Simulation summary

## monoclinic ZrO2 (space group P21/c), Cl on O's site next to Sr on Zr's site, charge -2, spin 1/2, on the O site with 3 Zr at a mean 2.09 Å, about C1 symmetry, nucleus: Zr with 7 O at 2.06 to 2.30 Å, 3.09 Å from the atom with the most spin
DD-PBE0 on HSE06 geometries results
remark: hardly checked against measurements for such a metal; the orbital term is left out, and may be large; the isotropic part lacks core polarization
axial hyperfine parameter b of ⁹¹Zr (defined by A∥ = a + 2b): -7.50 MHz